Simulation summary

crystal & space group & case & method & remark & result \\
\hline
SrPd4Ag & F-43m & neutral Ag monovacancy (V(Ag)), pure-element reservoirs, 24-atom supercell & OFR2 & - & formation energy 0.75 eV \\
Mn2CrCGe & I4/mcm & (100) surface, 10.4 Å film & HSE03 & - & theoretical band gap 0.00 eV \\
Y3Sc2Sb3 & P63/mcm & - & HSE03 & - & bulk modulus 73 GPa \\
MgSc2Ir & P4/mmm & (110) surface, 17.6 Å film & hybrid DFT (HSE06) & - & work function 3.53 eV \\
Hf2NbTe6 & - & ultrathin sheet & HISS & - & work function 4.79 eV \\
Pd2AsSe & P21/c & - & hybrid DFT (HSE06) & doubtful: it includes the strain energy of another functional's geometry & formation energy -0.42 eV/atom \\
SrO3 & Aea2 & - & DFT (r2SCAN) & - & density 3.934 g/cm³; mean distance to the nearest neighbour 1.726 Å; lattice constant a 5.883 Å; lattice constant b 6.540 Å; lattice constant c 5.951 Å; mean distance from O to its nearest neighbour 1.462 Å \\
Pd2Cu13 & P-1 & - & DFT (r2SCAN) & - & density of states within about 0.4 eV of the Fermi level 0.301 states/eV per atom \\
Y4PdZn2Al & R-3m & (10-10) face, 5.7 Å thick film & DFT (r2SCAN) & - & mean distance to the nearest neighbour 2.903 Å; distance between the film's outermost nuclei 4.485 Å; shortest distance between two atoms 2.733 Å \\
FeCoPt & I4mm & (100) face, 4.0 Å thick film & PBEsol+DMFT & - & theoretical band gap 0.00 eV \\
Ni3In & Pm-3m & Mn substituting for Ni, 8.33% Mn & r²SCAN+rVV10 & - & density of states within about 0.4 eV of the Fermi level 0.693 states/eV per atom; spin polarisation near the Fermi level -39.61 %; net spin moment of the cell 6.733 μB; largest spin moment on one atom 3.808 μB \\
Ti8In & I4/mmm & - & MACE-MPA-0 (machine-learned potential) & - & elastic constant C44 75.95 GPa; Poisson's ratio (Hill average) 0.334; longitudinal speed of sound in a polycrystal 5.732 km/s; transverse speed of sound in a polycrystal 2.859 km/s; elastic Debye temperature 366.1 K \\
K3RbCdP2 & R3m & - & r²SCAN+D3(BJ) & - & mean electron effective mass 0.29 m_e \\
BaMgCdPAs & Cmc21 & - & MS0 & - & volume 25.3 Å³/atom \\
NbPt & P4/mmm & neutral Pt monovacancy (V(Pt)), 32-site supercell, μ_Nb at the Nb-rich limit & MACE-MPA-0 (machine-learned potential) & - & formation energy 2.00 eV \\
Fe6Ga & R-3m & - & DFT (PBEsol) & - & density of states within about 0.2 eV of the Fermi level 1.026 states/eV per atom; spin polarisation near the Fermi level 12.14 %; largest spin moment on one atom 2.283 μB \\
CdAlSbTe & R3m & As substituting for Te, 1 in 7 & DFT (r2SCAN) & - & lattice constant a 4.441 Å; lattice constant c 22.11 Å; mean distance from the doped site to its 4 nearest neighbours 2.542 Å; change in volume per atom -1.609 % \\
CrRh & P4/mmm & (110) face, 5.5 Å thick film & HISS & - & net magnetic moment 2.09 μB/atom \\
CaIr2SiGe & I4mm & (100) face, 8.2 Å thick film & DFT (r2SCAN) & - & surface energy 1.79 J/m2 \\
Na2CaPbCl6 & R3 & S substituting for Cl (site 2 of 2), 1 in 18 & hybrid DFT (HSE06) & - & lattice constant a 7.134 Å; lattice constant c 19.16 Å; mean distance from the doped site to its 4 nearest neighbours 2.938 Å; change in volume per atom 0.659 % \\
Cs2NaTlF6 & Fm-3m & neutral native Na interstitial (Na(i)), supercell of 40 atoms & LMBJ & doubtful & net spin moment of the cell 1 μB; largest spin moment on one atom 0.264 μB \\
C14 TaCo2 & P63/mmc & Ga substituting for Co (Ga(Co)) (site 2 of 2), with 12.5% gallium & DFT (PBEsol) & - & density of states within about 0.4 eV of the Fermi level 1.323 states/eV per atom; net spin moment of the cell 0.001 μB; largest spin moment on one atom 0.000 μB \\
La7Rh3 & P63mc & Ni substituting for Rh (Ni(Rh)), substituted fraction x = 1/12 & DFT (r2SCAN) & - & largest spin moment on one atom 0.133 μB \\
CdSnAsSb & I212121 & neutral Cd-on-Sb antisite, 32-atom cell & N12 & - & theoretical gap between filled and empty levels 0.000 eV \\